DFT results

Formula, Symmetry, System, Method, Remark, Result, measured
orthorhombic rubidium tantalum niobium oxide (Rb₂TaNbO₆), "Amm2, no. 38", -, MACE-MPA-0+D3(BJ) (machine-learned potential), without LO-TO splitting, highest-frequency Γ mode without LO–TO splitting 807 cm⁻¹, -
monoclinic CaBaC₄N₄S₄, "C2, no. 5", -, DSH, -, calculated minimum direct energy gap 6.237 eV, -
zinc-blende GaN, F-43m, +3% biaxial strain in the (110) plane, PBEsol+D3(BJ), -, calculated energy band gap 1.11 eV, "unstrained GaN (cubic, F-43m): band gap 3.3 eV"
tetragonal Bi₂CdSiN₄, "I-42m, no. 121", at 10 GPa, HSE06 hybrid DFT, -, DOS within ~0.2 eV of EF 0.051 states/eV per atom, -
cubic palladium tin antimonide (PdSnSb), "F-43m, no. 216", on the lattice of NiSnSb, WC, -, DOS within ~0.2 eV of EF 0.559 states/eV per atom; average electron speed at the Fermi level 7.397 10⁵ m/s, -
monoclinic lutetium copper tin sulfide (LuCuSnS₃), "P2₁/m, no. 11", -, r2SCAN meta-GGA, -, volume per atom 21.2 A^3/atom, -
orthorhombic calcium copper oxide (Ca₃Cu₂O₅), "Immm, no. 71", -, DFT (PBEsol), -, heat of formation -2.09 eV/atom, -
orthorhombic TiAuAgCs₂S₄, "C222, no. 21", -, PBEsol+DMFT, -, max. long-lived d moment (PM state) 0.000 μ_B; maximum instantaneous local moment of a d shell 1.494 μ_B, -